Computed values

Formula  Space group  System  Functional  Remark  Result
As1 Pd8 V2  P-1  Au incorporated on the Pd sublattice (Au_Pd) (next to 1 As), 1 out of 24  r2SCAN+D3(BJ)-ATM+SOC  -  electronic DOS in a window of about ±0.4 eV centered on the Fermi energy 0.717 states/eV per atom
Pb1 S2 Sn1  P3m1  neutral H in an interstitial position (H_i), periodic cell with 36 atoms  rVV10  -  electronic DOS in a window of about ±0.4 eV centered on the Fermi energy 0.179 states/eV per atom
Au2 Nb2 V1  I4/mmm  Mn incorporated on the vanadium sublattice (Mn_V), 1 out of 5  DFT (PBEsol)  -  electronic DOS in a window of about ±0.4 eV centered on the Fermi energy 0.713 states/eV per atom
Au7Zn  Fm-3m  Ag substituting for Zn, 1 in 4  SCAN+rVV10  -  electronic DOS in a window of about ±0.4 eV centered on the Fermi energy 0.297 states/eV per atom
GeSi5C5Sn  Pm  Sb substituting for Sn, 1 in 4  SG4  -  electronic DOS in a window of about ±0.4 eV centered on the Fermi energy 0.105 states/eV per atom
ordered Y2NiSi1.5Ge0.5  Cm  -  WC  -  electronic DOS in a window of about ±0.4 eV centered on the Fermi energy 0.652 states/eV per atom; maximum atom-resolved spin moment 0.002 Bohr magnetons
Au4 Mg2 Sn1  C2/m  neutral Mg-on-Sn antisite defect (Mg_Sn), periodic cell with 42 atoms  HISS  -  electronic DOS in a window of about ±0.4 eV centered on the Fermi energy 0.247 states/eV per atom
C7 Hf4 N1 Zr4  Cm  -  r2SCAN+SOC  -  electronic DOS in a window of about ±0.4 eV centered on the Fermi energy 0.149 states/eV per atom
Ir2NiCu2Al5  Amm2  Cd substituting for Al (next to 6 Al, 6 Cu and 2 Ni), 1 in 20  DFT-LDA  -  electronic DOS in a window of about ±0.4 eV centered on the Fermi energy 0.279 states/eV per atom
rock-salt NpN  -  neutral Np vacancy (V_Np), periodic cell with 32 atoms  r2SCAN meta-GGA  -  electronic DOS in a window of about ±0.4 eV centered on the Fermi energy 1.150 states/eV per atom; spin polarisation of the electronic states near the Fermi level 62.58 %; maximum atom-resolved spin moment 3.329 Bohr magnetons
Al3 Co1  P6_3/mmc  neutral Al-on-Co antisite defect (Al_Co), periodic cell with 32 atoms  OFR2  -  electronic DOS in a window of about ±0.4 eV centered on the Fermi energy 0.330 states/eV per atom
Ti8C4NO3  R-3m  Si substituting for C (site 1 of 2), 6.25% Si  r2SCAN meta-GGA  -  electronic DOS in a window of about ±0.4 eV centered on the Fermi energy 0.381 states/eV per atom
Cu1 Ni1 Ru2  P4/mmm  neutral Cu-on-Ru antisite defect (Cu_Ru), periodic cell with 36 atoms  HSE06 hybrid DFT  -  electronic DOS in a window of about ±0.4 eV centered on the Fermi energy 0.742 states/eV per atom
Al8 La1 Mg3  P3m1  -  DFT (PBEsol)  -  electronic DOS in a window of about ±0.4 eV centered on the Fermi energy 0.418 states/eV per atom; modulus of rigidity (Hill average) 33.89 GPa; Young's modulus (Voigt–Reuss–Hill average) 86.69 GPa; C11 107.1 GPa; C12 42.13 GPa; C13 42.04 GPa
MgPd14Sb  P4/mmm  Cd substituting for Pd (site 1 of 5), 1 in 28  r2SCAN meta-GGA  -  electronic DOS in a window of about ±0.4 eV centered on the Fermi energy 0.994 states/eV per atom
Hf1 S1 Se3 Ta1  P3m1  neutral interstitial S (S_i), periodic cell with 24 atoms  MS0  doubtful: the average over energy may be far from the value at the Fermi level itself, and can even change the other way  electronic DOS in a window of about ±0.4 eV centered on the Fermi energy 0.243 states/eV per atom
Cu1 Pd1 Sc1 Sn1  F-43m  Al incorporated on the Sn sublattice (Al_Sn), 1 out of 8  OFR2  -  electronic DOS in a window of about ±0.4 eV centered on the Fermi energy 0.389 states/eV per atom
MoPtNi2  I4/mmm  neutral Mo vacancy, 32-atom cell  HSE06 hybrid DFT  -  electronic DOS in a window of about ±0.4 eV centered on the Fermi energy 0.518 states/eV per atom
Au1 O1 P2 Y2  C2/m  -  r2SCAN meta-GGA  -  electronic DOS in a window of about ±0.4 eV centered on the Fermi energy 0.084 states/eV per atom
MgCu6Al  P-6m2  neutral C interstitial, 24-atom cell  WC  -  electronic DOS in a window of about ±0.4 eV centered on the Fermi energy 0.278 states/eV per atom
Rh1 V15  Pm-3m  Ti incorporated on the vanadium sublattice (Ti_V) (site 4 of 4), 1 out of 30  DFT (PBEsol)  -  electronic DOS in a window of about ±0.4 eV centered on the Fermi energy 1.413 states/eV per atom
Si2 Ta1  P3_212  Sb incorporated on the Si sublattice (Sb_Si), 1 out of 18  DFT-LDA  -  electronic DOS in a window of about ±0.4 eV centered on the Fermi energy 0.303 states/eV per atom
Ca2 Ga1 Ir1 O6  C2/m  Si incorporated on the Ga sublattice (Si_Ga), 1 out of 4  r2SCAN+rVV10  -  electronic DOS in a window of about ±0.4 eV centered on the Fermi energy 0.305 states/eV per atom; spin polarisation of the electronic states near the Fermi level -70.06 %; net μ_spin per cell 6.99 Bohr magnetons; maximum atom-resolved spin moment 0.852 Bohr magnetons
Ag5Se  P-62m  neutral Se vacancy, 36-atom cell  HSE06 hybrid DFT  -  electronic DOS in a window of about ±0.4 eV centered on the Fermi energy 0.161 states/eV per atom
Rh5 Sn3  Cmmm  Sb incorporated on the Sn sublattice (Sb_Sn) (8-fold site), 1 out of 12  MS-B86bl  -  electronic DOS in a window of about ±0.4 eV centered on the Fermi energy 0.457 states/eV per atom
C1 Co1 Cu1 La2  P4/mmm  Pt incorporated on the Cu sublattice (Pt_Cu), 1 out of 6  MS0  -  electronic DOS in a window of about ±0.4 eV centered on the Fermi energy 0.541 states/eV per atom
Fe7Rh  Im-3m  neutral Fe-on-Rh antisite, 32-atom cell  DFT (PBEsol)  -  electronic DOS in a window of about ±0.4 eV centered on the Fermi energy 0.905 states/eV per atom; spin polarisation of the electronic states near the Fermi level 21.75 %; net μ_spin per cell 71.18 Bohr magnetons; maximum atom-resolved spin moment 2.504 Bohr magnetons
Ge4 Mo3 Si2  C2/m  In incorporated on the Ge sublattice (In_Ge) (next to 3 Ge, 5 Mo and 2 Si), 1 out of 12  vdW-DF3-opt2  -  electronic DOS in a window of about ±0.4 eV centered on the Fermi energy 0.264 states/eV per atom
Al6 Au1 Ba1  P4/mmm  neutral interstitial Al (Al_i), periodic cell with 32 atoms  r2SCAN+SOC  -  electronic DOS in a window of about ±0.4 eV centered on the Fermi energy 0.253 states/eV per atom
Co9 Ti1 V1 W1  R3m  -  DFT (PBEsol)  -  electronic DOS in a window of about ±0.4 eV centered on the Fermi energy 1.108 states/eV per atom
Cu2 Hg1 Se2 Sn1 Te2  C2  -  r2SCAN+SOC  -  electronic DOS in a window of about ±0.4 eV centered on the Fermi energy 0.100 states/eV per atom
Cu3 Ge1 Mg2  P6_3/mmc  Li incorporated on the Mg sublattice (Li_Mg), 1 out of 12  HSEsol  -  electronic DOS in a window of about ±0.4 eV centered on the Fermi energy 0.165 states/eV per atom